Calculated properties

Compound	Space group	System	Functional	Remark	Result
GeGaSbTe4	R3m	-	DFT-LDA	doubtful: it includes the strain energy of another functional's geometry	E_f -0.12 eV atom⁻¹
CdZn4Se5	Cm	-	PET-OMAD-S (machine-learned potential)	-	mean atomic volume 23.5 Å^3/atom
lanthanum yttrium oxide(010) surface	P2₁/m, no. 11	5.7 Å film	GGA-PBE	-	E_vac − E_VBM 3.87 eV
ScGeSbTe₄	-	neutral antisite Te on the Sb sublattice (Te_{Sb}) in a sheet, 28-atom cell	GGA-PBEsol	doubtful	vacuum work function 4.85 eV
MgGa₂GeN₄	I-4, no. 82	substitutional Zn on the Ga site (Zn_{Ga}) (site 2 of 2), 1 in 10	PET-OMat-S+D3(BJ) (machine-learned potential)	-	substitution energy 1.91 eV
Cd₉ZnHg₂S₁₂	Cm, no. 8	-	Stillinger-Weber (force field)	-	mean atomic volume 24.4 Å^3/atom
KNaTe	Pnma, no. 62	-	DFT-LDA	-	theoretical electronic band gap 1.78 eV
theta-alumina	-	substitutional Ge on the Al site (Ge_{Al}) (4-fold site), 12.5% Ge	GGA-PBE	-	cell length a 12.03 Å; b lattice parameter 2.949 Å; c 5.846 Å; mean distance between the dopant and its 4 nearest neighbours 1.913 Å; relative variation of the volume per atom 3.608 %